Calculated properties

According to DFT (PBE), Ge substituting for Sb in Li2AgSb [Cmcm] (1 in 8) has a substitution energy of 1.10 eV.

At the SevenNet-0 (machine-learned potential) level, Si substituting for Al in In2GaAlN4 [P3m1] (1 in 4) shows a substitution energy of 0.77 eV.